DFT results

Ta3PbS6 in P6_3/mcm, No. 193 was studied in GGA-PBE, where its E_form equals -1.08 eV per atom.

MgHgSeTe in R3m, No. 160 was studied in PBE+D3(BJ), where its E_form equals -0.55 eV per atom.

Within GGA-PBE, PbSrHf2O6 in Amm2, No. 38 is found to have an E_form of -2.90 eV per atom.

Within GGA-PBE, a 2D sheet of GeScSbTe4 is found to have an E_form of -0.48 eV per atom.

Within rev-vdW-DF2, SbBAs2 in P-3m1 is found to have an E_form of 0.26 eV per atom.

Within GGA-PBEsol, BaSrTi2O6 in Pmm2, No. 25 is found to have an E_form of -3.21 eV per atom.

IrAu3N in Pm-3m, No. 221 was studied in GGA-PBEsol, where its E_form equals 1.05 eV per atom.

V5MoN6 in P-6m2, No. 187 was studied in PET-OMat-S (machine-learned potential), where its E_form equals -1.10 eV per atom.

Within GGA-PBEsol, SiPdGe in P4/nmm, No. 129 is found to have an E_form of -0.01 eV per atom.

Sc3InO6 in Pc, No. 7 was studied in GGA-PBEsol, where its E_form equals -3.10 eV per atom.

Dy5Fe2Rh12C10 in Fmmm, No. 69 was studied in GGA-PBE, where its E_form equals -0.02 eV per atom.

Within GGA-PBE, InAgO in Cmme, No. 67 is found to have an E_form of -0.30 eV per atom.